| formula | space group | functional | bulk modulus [GPa] |
|---|---|---|---|
| MgTiAuAg | F-43m | rVV10 | 103 |